[RPBE//rev-vdW-DF2] reaction Ta(CH3)F4* + H* → TaF4* + CH4* on Al-terminated Al3Ta(110) (remark: a lower minimum lies just before the saddle): activation barrier from the separately adsorbed reactants = 0.28 eV
[rev-vdW-DF2] reaction CH2CHCH2O* + O* → CH2CHCHO* + OH* on the Ru(0001) surface (remark: this method missed its lab check): activation barrier from the separately adsorbed reactants = 1.63 eV